Computed values

formula & theory & remark & log10 of the reverse reaction rate per site in s⁻¹ at unit coverages and 300 °C \\
\hline
dissociation of adsorbed Al(CH₃)₃I into adsorbed Al(CH₃)₂I and CH₃ on the Al-terminated Al₃Ti(110) surface & harmonic transition-state theory on RPBE//rev-vdW-DF2 & an adsorbate has partly split; only an estimate, as no saddle converged & 8.0 \\
surface reaction Al(CH₃)₃Cl(ads) + RuCl(CO)₃(ads) → Ru(CH₃)Cl(CO)₃(ads) + Al(CH₃)₂Cl(ads) on Ru(0001) & harmonic transition-state theory on r2SCAN+rVV10//rev-vdW-DF2 & the same calculation in rev-vdW-DF2 missed its lab check on barriers; close to its periodic image, so may depend on the cell's size; the barrier may be far too high, as the path may not begin at the reactant's lowest pose; the path may not begin at the reactant's pose; only an estimate, as no saddle converged & -0.5 \\